{"formula": "As₂Cu₄K", "sg": "R3̄m", "xc": "PBE", "D_calc [g/cm3]": 5.69, "E_hull (compound itself excluded from the hull) [meV atom⁻¹]": -17, "cohesion energy [eV atom⁻¹]": 3.16, "DOS at the Fermi level [per eV per atom]": 0.30}